Calculated properties

non-crystalline InGaZnO₄, Ga atom (with a share of the trapped electrons; neighbours O at 1.87, 1.88 and 1.93 Å; nearest metal In at 2.66 Å; 2.78 Å from the defect) at interstitial H (charge -1; as a hydroxyl; nearest metals Zn at 2.4 Å, Zn at 2.4 Å, Zn at 2.5 Å, In at 2.7 Å and Ga at 2.8 Å) by r²SCAN ΔSCF (remark: not checked against measurements; a learned potential made the glass; metals trap two of the electrons, and in HSE06 such forms are almost never as stable as charge +1; includes a lasting rearrangement of the glass; without the cell's charged background, about 0.2 eV higher per unit of positive charge) -> Ga 2p BE shift vs. mean Ga BE of the defect-free film -0.19 eV